DFT results

At the r2SCAN meta-GGA level, WPd12Sn3 intermetallic (P4/mmm) shows a formation energy of -0.35 eV/atom.
According to r2SCAN+U, KGe2V3O9 (P63/mmc) has a formation energy of -2.28 eV/atom.
According to r2SCAN meta-GGA, YPt2Ge2 (P4/nmm) has a formation energy of -0.93 eV/atom.
At the r2SCAN meta-GGA level, Y3Cu11 intermetallic (Immm) shows a formation energy of -0.18 eV/atom.
According to r2SCAN meta-GGA, beta-NbON has a formation energy of -1.99 eV/atom.
At the r2SCAN meta-GGA level, La3Ga3Si (Imm2) shows a formation energy of -0.77 eV/atom.
At the r2SCAN meta-GGA level, Hf2CoGa3 intermetallic (Cm) shows a formation energy of -0.47 eV/atom.
According to r2SCAN meta-GGA, GaLaO2S (P4mm) has a formation energy of -2.49 eV/atom.
According to r2SCAN+rVV10, sodium manganese hafnium selenide (Na2MnHf2Se6) (C2/m) has a formation energy of -1.42 eV/atom.
At the r2SCAN meta-GGA level, La3YAg4 (P4/mmm) shows a formation energy of -0.27 eV/atom.
According to r2SCAN meta-GGA, gold indium tin antimonide (Au4In3Sn2Sb) (P3m1) has a formation energy of -0.17 eV/atom.
According to r2SCAN+rVV10, C13H13NOSe (P-1) has a formation energy of -0.08 eV/atom.